VTcI6 in R3 was studied in r2SCAN+rVV10, where its enthalpy of formation equals -0.5 eV/atom.
Ce2Mo2C3 in C2/m was studied in r²SCAN, where its total magnetic moment per atom equals 0.0 Bohr magnetons per atom.
CsCl-type ZrCu was studied in PBE, where its enthalpy of formation equals -0.1 eV/atom.
Within HSE06, Cs4Sn3Br12 in R-3m is found to have a theoretical direct gap E_g^dir of 0.99 eV.
Within r²SCAN, Cs5Mn2O6 in C2/m is found to have a largest site-resolved magnetic moment of 2.89 μ_B, a net magnetization of 0.00 T and an energy of the lowest non-ferromagnetic order relative to the ferromagnetic state of -110 meV per magnetic atom.
Within r2SCAN+rVV10, Tl2Y2SnS5 in R3m is found to have a mass per unit volume of 5.60 g/cc, a formation energy with respect to competing phases of 25 meV per atom and an E_coh per atom of 4.69 eV/atom.
Rb2DyCuSe3 in R-3m was studied in PBEsol, where its mass per unit volume equals 5.43 g/cc.
MnS4 in P1 was studied in PBE, where its mass per unit volume equals 2.15 g/cc, its formation energy with respect to competing phases equals 6 meV per atom and its E_coh per atom equals 3.57 eV/atom.
Ta2S3 in P-31m was studied in r2SCAN+rVV10, where its mean atomic volume equals 18 Å^3/atom.
Within r²SCAN, WReO4 in P2/c is found to have a total magnetic moment per atom of 0.0 Bohr magnetons per atom.
Mg3NF3 in Pm-3m was studied in HSE06, where its theoretical band gap equals 5.4 eV.
FeGa2CrO6 in Pc was studied in r2SCAN+U, where its largest site-resolved magnetic moment equals 3.91 μ_B, its net magnetization equals 0.00 T and its energy of the lowest non-ferromagnetic order relative to the ferromagnetic state equals -87 meV per magnetic atom.
Within r²SCAN, V3NF5 in Pmn21 is found to have a largest site-resolved magnetic moment of 1.80 μ_B, a net magnetization of 0.00 T and an energy of the lowest non-ferromagnetic order relative to the ferromagnetic state of -5.1 meV per magnetic atom.
Within r2SCAN+rVV10, K2Pt3O8 in C2/m is found to have a mass per unit volume of 6.77 g/cc, a formation energy with respect to competing phases of 38 meV per atom, an E_coh per atom of 4.24 eV/atom and a DOS at the Fermi level of 0.07 per eV per atom.
Pa3HfS4 in Pm-3m was studied in r²SCAN, where its total magnetic moment per atom equals 0.0 Bohr magnetons per atom.
Pb2LuTaO6 in R3 was studied in PBE, where its mass per unit volume equals 9.77 g/cc, its formation energy with respect to competing phases equals 12 meV per atom and its E_coh per atom equals 6.05 eV/atom.